DFT results

monoclinic Cs3Nb2S11 [C2/c, monoclinic] / PBEsol / energy of formation: -0.9 eV per atom
orthorhombic SnGeCSi5 [P222, orthorhombic] / r2SCAN / lattice constant a: 5.266 Å / lattice constant b: 5.355 Å / lattice constant c: 5.383 Å / density: 3.761 g/cm³ / mean distance to the nearest neighbour: 2.175 Å / shortest distance from Si to its first shell of neighbours: 2.027 Å
IrCu4Al5 [C2/m] / MACE-MPA-0 (machine-learned potential) / shear modulus (Hill average): 69.44 GPa / Young's modulus (Hill average): 177.2 GPa / Poisson's ratio (Hill average): 0.276 / longitudinal speed of sound in a polycrystal: 5.773 km/s / transverse speed of sound in a polycrystal: 3.211 km/s / elastic Debye temperature: 438.3 K
hexagonal TiPtIn [P6_3/mmc, hexagonal] / WC / density of states within about 0.2 eV of the Fermi level: 0.694 states/eV per atom